DFT results

At the LAK on r2SCAN geometries level, an O atom (bonded to 2 In and 2 Ga at 1.86 to 2.42 Å) in low-density amorphous InGaZnO$_{4}$ (5.24 g/cm³) (defect-free, melt-quenched sample 2) (remark: such values missed their lab check; a learned potential made the glass; the sign means little, as η is near 1) shows a ¹⁷O NMR quadrupolar coupling parameter C_Q of -2.52 MHz.